First-principles data

## Ba3Lu2O6 (I4/mmm, #139), (101) surface plane, 12.6 Å slab
DFT-PBEsol results
ionization energy: 4.09 eV